Computed values

Formula & Case & Method & Remark & Quadrupole coupling C_Q of ¹¹⁵In [MHz] \\
\hline
glassy InGaZnO4 & In atom (bonded to 4 O and 1 H; to 5 O without the defect; 1.97 Å from the defect) at an O vacancy holding one H (charge -1; as H on metal; the missing O was bonded to 1 In and 2 Zn; nearest metals Zn at 1.9 Å, In at 2.2 Å, Zn at 2.4 Å, Ga at 3.0 Å and Zn at 3.5 Å) & HSE06 on r²SCAN geometries & such values missed their lab check, which had only other elements; a learned potential made the glass; metals trap two of the electrons, and in HSE06 such forms are almost never as stable as charge +1 & -173 \\